With DFT (PBE), we obtain for orthorhombic PtNaRbP2 (space group Cmcm) a density ρ of 4.88 g/cm³, an energy relative to the most stable decomposition products of -20 meV/atom and an E_coh per atom of 3.41 eV/atom.
Calculations on hexagonal OsEr3Si2 (space group P63/mcm) with r2SCAN meta-GGA yield a density ρ of 9.11 g/cm³, an energy relative to the most stable decomposition products of 220 meV/atom and a density of states at the Fermi energy of 0.34 per eV per atom.